First-principles data

compound  space group  case  functional  remark  result
Al3InAsSb3(010) surface  Cm  10.8 Å thick layer  HSEsol  -  theoretical energy band gap 1.1 eV
MnLiO4  Cmcm  -  HSE06 hybrid DFT  -  theoretical largest eigenvalue gap in the neighborhood of the Fermi level 2.636 eV; theoretical E_LUMO − E_HOMO 2.636 eV
Ga2Pt4Ca3(010) surface  C2/m  4.2 Å thick layer  r2SCAN meta-GGA  doubtful  density of states within about 0.2 eV of the Fermi energy 0.435 states/eV per atom
chalcopyrite AlCuS2  -  point defect Ti_Cu, 1-in-8 replacement  DFT (PBEsol)  doubtful: the moment doesn't fit the electron count, so bands are partly filled on this k-mesh  total spin magnetic moment of the cell 2.852 μB; max. atomic spin moment ms 1.510 μB